Compound	Space group	Theory	Result
Ba₂Cd₆BiSb	Amm2, orthorhombic	r2SCAN	density of electronic states g(E) within roughly 0.2 eV on either side of the Fermi level 0.204 states/eV per atom
RuNi₂Ag	R3̄m, rhombohedral	PBEsol	density of electronic states g(E) within roughly 0.2 eV on either side of the Fermi level 1.180 states/eV per atom; mean Fermi velocity ⟨vF⟩ 3.096 10⁵ m/s; arithmetic mean of the Voigt and Reuss shear moduli 88.11 GPa; E_Hill 231.6 GPa; elastic stiffness c11 375.4 GPa; elastic stiffness c12 150.8 GPa
Cu3Zn	P4/mmm	HSE12	density of electronic states g(E) within roughly 0.2 eV on either side of the Fermi level 0.219 states/eV per atom; mean Fermi velocity ⟨vF⟩ 12.93 10⁵ m/s
RuRh₂Al₃	P4/mmm, tetragonal	LDA	density of electronic states g(E) within roughly 0.2 eV on either side of the Fermi level 0.270 states/eV per atom